First-principles data

crystal, symmetry, theory, ε_2^inter(3 eV), ε_2^inter(5 eV)
Sn6SbSe3S2, C2/m, r2SCAN+rVV10, 18, 4.8